With PBEsol on HSE06 geometries, we obtain for Ag on Mg's site in MgO in Fm-3m (charge 0, spin 1/2, about D4h symmetry, nucleus: Mg with 6 O at 2.09 to 2.13 Å, 2.99 Å from the atom with the most spin, mean of 8 alike) a quadrupole coupling eQVzz/h of ²⁵Mg of 1.58 MHz and a net spin on the atom (in its Voronoi cell) of -0.002 electrons.
With DD-PBE0 on HSE06 geometries, we obtain for the magnesium–titanium complex (Mg_Si–Ti_Si) in 4H-SiC (4H polytype, charge -1, spin 1/2, on the quasi-cubic site of Si and the quasi-cubic site of Si, about C1 symmetry, nucleus: Mg with 4 C at 2.07 to 2.18 Å, part of the defect, 2.18 Å from the atom with the most spin) a quadrupole coupling eQVzz/h of ²⁵Mg of 14.6 MHz and a net spin on the atom (in its Voronoi cell) of 0.050 electrons.
With DD-PBE0 on HSE06 geometries, we obtain for the magnesium–silicon complex (Mg_Hf–Si_Hf) in o-HfO2 in Pca2_1, no. 29 (charge -3, spin 1/2, about C1 symmetry, nucleus: Mg with 6 O at 2.11 to 2.27 Å, part of the defect, 3.19 Å from the atom with the most spin) (remark: the electron may be partly the host's own; the sign means little, as η is near 1) a quadrupole coupling eQVzz/h of ²⁵Mg of 4.40 MHz.
Calculations on Mg on Al's site next to Mg on Al's site in theta-Al2O3 in C2/m (charge +1, spin 3/2, on the Al site with 4 O at a mean 1.77 Å and the Al site with 6 O at a mean 1.93 Å, about C1 symmetry, nucleus: Mg with 6 O at 1.96 to 2.12 Å, part of the defect, 2.06 Å from the atom with the most spin) with HSE06 hybrid DFT yield a quadrupole coupling eQVzz/h of ²⁵Mg of 6.35 MHz, a field-gradient asymmetry η of 0.84, a net spin on the atom (in its Voronoi cell) of -0.004 electrons, a net s spin on the atom (in its PAW sphere) of -0.001 electrons, a net p spin on the atom (in its PAW sphere) of -0.001 electrons and a net d spin on the atom (in its PAW sphere) of -0.001 electrons.
With r2SCAN on HSE06 geometries, we obtain for the hafnium–magnesium complex (Hf_Al–Mg_Al) in w-AlN (charge -1, spin 1/2, about Cs symmetry, nucleus: Mg with 4 N at 2.01 to 2.07 Å, part of the defect, 3.11 Å from the atom with the most spin) a quadrupole coupling eQVzz/h of ²⁵Mg of 5.77 MHz and a net spin on the atom (in its Voronoi cell) of 0.000 electrons.
With HSE06 hybrid DFT, we obtain for the cadmium–magnesium complex (Cd_Ga–Mg_Ga) in zinc-blende GaP in F-43m, no. 216 (charge -1, spin 1/2, about Cs symmetry, nucleus: Mg with 4 P at 2.45 to 2.49 Å, part of the defect, 2.49 Å from the atom with the most spin) a quadrupole coupling eQVzz/h of ²⁵Mg of 5.67 MHz, a field-gradient asymmetry η of 0.18, a net spin on the atom (in its Voronoi cell) of 0.029 electrons, a net s spin on the atom (in its PAW sphere) of -0.001 electrons, a net p spin on the atom (in its PAW sphere) of 0.004 electrons and a net d spin on the atom (in its PAW sphere) of 0.002 electrons.